Computed values

formula, case, functional, remark, result
a-SiO2 (F coverage: 4.1 nm⁻²), "reaction F* + aniline → NHPh* + HF, 1.45 nm² surface unit cell", HSE06-D3(BJ)//r2SCAN+rVV10, r2SCAN+rVV10 missed its lab check on barriers; one patch of a glass that a learned potential made; the slab has a lower form, energy barrier with respect to the adsorbed state 1.50 eV; transition-state energy referenced to the reactants at infinite separation 0.71 eV
"Si(100)-(2×1), with one H on each dimer atom", "reaction Si-H* + MoO2Cl2 → Si-MoO2Cl* + HCl (with one of its O inserted into a bond of the surface), 1.18 nm² cell", HSE06-D3(BJ)//r2SCAN+rVV10, "r2SCAN+rVV10 missed its lab check on barriers; a lower, reacted state exists; a spin crossing wasn't calculated; a structure isn't fully relaxed; other bonds change too; the saddle may be that of another motion", energy barrier with respect to the adsorbed state 1.07 eV